First-principles data

Task: estimate the GLLB-SC result for trigonal calcium potassium selenide CaK₂Se₂ [P3̄m1] (-0.8% biaxial strain in the (10-10) plane).
Answer: CBM effective mass 0.32 m_0

Q: What does r2SCAN+D3(BJ) give for beta-V₂Mg₂O₇ (remark: doubtful)?
A: The CBM effective mass is 4.34 m_0.

Q: What does SCAN give for ScAl3B2N6 [P3m1] (at 10 GPa)?
A: The CBM effective mass is 0.98 m_0.

Task: estimate the PBEsol result for monoclinic calcium lead oxide CaPb₂O₅ [C2/c].
Answer: CBM effective mass 0.21 m_0